When the (010) facet of Ge3SSeTe (space group Cm) (4.0-Å-thick slab) is calculated with PW91, the calculated E_gap is 0.94 eV.
When GeSi2O6 (space group C222) is calculated with HSEsol, the calculated E_gap is 6.47 eV.